Calculated properties

[r²SCAN ΔSCF on r²SCAN+rVV10 geometries] (100)-oriented Si0.5Ge0.5 in the 2×1 dimer reconstruction with one chemisorbed H at every dimer atom, Si atom (in SiH3; bonded to 3 H, and to Si of the surface) of the adsorbed product of the step Si-H* + SiH3(NiPr2) → Si-SiH3* + HNiPr2, coverage 0.82 per nm² (remark: its lab check passed, but had no case like this; one random arrangement of the alloy; the product may have lower forms): binding energy Eb of the silicon 2p3/2 level with respect to the vacuum level of the surface without adsorbates (calibrated to one measured line) = 104.76 eV, silicon 2p3/2 core-electron binding energy shift (ΔCEBE) from the same level in the substrate = 0.81 eV, initial-state component of the Si 2p3/2 binding energy shift with respect to the substrate line = -0.42 eV, final-state relaxation term in BE(Si 2p3/2) − BE(substrate Si 2p3/2) = 1.23 eV
[ωB97M-V/SMD//B3LYP-D4] the aqueous cleavage of the Zn-O bond of Zn(OH)(H2O)2-OZn(OH)(H2O)2 (a cluster model of an oxide of In, Ga, Zn or Sn, such as IGZO or ITO) by H2O2 (keeping its O-O bond), 3 further explicit waters, etchant at 1 mol/L, a path on which the metal first binds the new group (remark: this method missed its lab check; includes the metal's uptake of water; the metal may hold too few waters; forms with a further bridge, which can be much lower, were left out): Gibbs free energy of the intermediate (bond intact, new non-water ligand on the metal) relative to the separated reactants at 25 °C = -9.2 kJ/mol, Gibbs energy ΔG of the post-reactive complex relative to the reactants at infinite separation (25 °C) = 6.0 kJ/mol
[B3LYP-D4/C-PCM] the second transition state in the aqueous cleavage of the Si-O bond of Si(OSiH3)(CH3)2-OSiH3 (a cluster model of a low-k organosilicate) by HF with H3PO4, 3 further explicit waters, etchant at 1 mol/L, its parts already together, associative path; at this point: Si-O breaks and H transfer: r(Si–O_leaving) = 1.915 angstrom, absolute value of the imaginary frequency = 439 1/cm
[PBEsol on rescaled r²SCAN geometries] ruthenium monosilicide (RuSi) (space group #221), freestanding 3.06-nm-thick (100)-oriented thin film, 21 atomic layers, both faces Si-terminated, 300 K, current along [011] (remark: not checked against measurements): Sharvin conductance per unit width = 18.6 G₀/nm, ballistic electrical conductance divided by cross-section area = 0.473 ×10¹⁵ S/m², conductance per unit cross section relative to bulk in the ballistic limit = 1.05, conductivity ratio σ/σ_bulk assuming equal, constant relaxation times = 0.664
[PBEsol on r²SCAN geometries] pentatitanium trisilicide (Ti5Si3) (space group #193), Os atom occupying a Ti lattice site (OsTi), the lowest of the inequivalent sites (remark: not checked against measurements): defect formation energy of dissolved Os, chemical potentials fixed by bulk Os and bulk Ti = 0.21 eV
[r²SCAN ΔSCF] In-Ga-O in the amorphous phase (In:Ga at. ratio 2:1), In atom (with a share of the trapped electrons; neighbours O at 2.14, 2.15, 2.24, 2.37 and 2.50 Å; nearest metal In at 2.77 Å; 2.98 Å from the defect) at interstitial H (charge -1; as a hydroxyl; nearest metals Ga at 2.4 Å, In at 2.7 Å, In at 2.8 Å, Ga at 2.8 Å and In at 3.0 Å) (remark: not checked against measurements; a learned potential made the glass; it may ionize in a larger cell; metals trap two of the electrons, and in HSE06 such forms are almost never as stable as charge +1; without the cell's charged background, about 0.2 eV higher per unit of positive charge): In 3d core-level shift (CLS) from the mean In binding energy in the pristine film = -0.51 eV
[hybrid DFT (HSE06)] carbon (C) (space group #227), S on a lattice site neighboring S on a lattice site (SC–SC), in its lowest form at each charge: (0/1+) donor level above the valence band = 3.22 eV, shift per unit pressure of the (+1/0) defect level measured from the valence band edge, ET − EV = 1 meV/GPa, linear pressure coefficient of E_CBM − ε(+1/0) = 4 meV/GPa
[binary-encounter-Bethe (BEB) theory on G0W0 levels//ωB97X-D3(BJ)] gaseous NMe2, name: dimethylaminyl radical (remark: not checked against measurements): E(σ_max) for electron-impact ionization = 76 eV
[PBEsol on HSE06 geometries] monoclinic zirconia, Cl atom occupying an O lattice site neighboring a Ga atom occupying a Zr lattice site (ClO–GaZr), charge +1, spin 1/2, on the O site with 3 Zr at a mean 2.09 Å, about C1 symmetry, nucleus: Zr with 7 O at 2.06 to 2.37 Å, 2.11 Å from the atom with the most spin (remark: this charge is never the stable one): ⁹¹Zr quadrupole coupling constant CQ = -33.6 MHz, N↑ − N↓ in the atom's Voronoi cell = -0.005 electrons
[rev-vdW-DF2] Pt adsorbed on free-standing monolayer 1T-ZrSe2 (remark: depends on the cell's size; such values missed their lab check): (0/2+) transition level above the valence band = -0.48 eV, (0/2+) transition level below the conduction band = 0.94 eV, ε(+2/0) − E_vac = -6.24 eV
[LAK on r²SCAN geometries] InN (P63mc) with S on 6.25% of the N sites (2.0×10²¹ cm⁻³), periodic array of neutral dopants, at the undoped r2SCAN lattice, no spin-orbit coupling (remark: not checked against measurements): Fermi level relative to the conduction band minimum in the rigid-band model of the undoped host with the same number of electrons = 2.016 eV, D(EF) for rigid bands of the pure host at matched electron density = 2.9e+21 per eV per cm³
[r²SCAN with semicore states] In-Zn-O in the amorphous phase (In:Zn at. ratio 1:2), O atom (bonded to 3 In and 1 Zn at 1.99 to 2.47 Å), defect-free, quenched sample 3 (remark: such values missed their lab check; a learned potential made the glass): ¹⁷O quadrupole coupling C_Q (eQV_zz/h) = 1.03 MHz